Simulation summary

Compound & Symmetry & Case & Method & Remark & Result \\
\hline
Mg2HgZn3S6 & P3m1, no. 156 & - & DFT-r2SCAN & without LO-TO splitting & highest phonon wavenumber at q = 0 (without LO–TO splitting) 399 cm⁻¹ \\
B5N3PAs & Imm2, no. 44 & ε_biax = +4.5% in the (100) plane & B3PW91 & - & calculated band gap E_g 1.33 eV \\